Formula; Case; Theory; Remark; (+2/0) charge transition level above the VBM of 4H-SiC [eV]
near-interface C_Si defect in SiO2/4H-SiC(1-100); 4H-SiC, 0.3 Å in from interface 2, bonding 3 C + 1 O; r2SCAN; "one site in one model; includes a wider rearrangement of the stack; the same calculation in HSE06 missed its lab check"; 0.24